Computed values

NiPtSi2 (space group P21/m) by PBEsol + SOC → superconducting temperature at other mu star (0.10) 0.73 K, superconducting temperature at other mu star (0.16) 0.00 K